beta-Si3N4, nearest-neighbor P_Si–Ge_Si pair, charge state +1, C1 symmetry by r²SCAN => average P–N bond length over 4 bonds to the defect P 1.656 Å, total spin magnetic moment 0 Bohr magnetons